Computed values

compound	functional	result
OV⁰ defect in cubic SiC with one germanium atom in a back position at a strain of (+0.5, +0.5, 0)%	VASP (PBE, k-mesh)	zero-phonon energy E_ZPL 1.001 eV; HR factor S 1.21; excited-state radiative lifetime 80.8 ns
neutral OV center in 3C-SiC with three Sn cap atoms under (+0.8, +0.8, −1.5)% strain	ΔSCF r2SCAN	zero-phonon energy E_ZPL 0.9377 eV
hBN with C on B(-1,0) B(1,1) N(0,0) N(1,0) at (−1, −1)% strain	ΔSCF with r2SCAN (spin-purified singlet)	zero-phonon energy E_ZPL 2.244 eV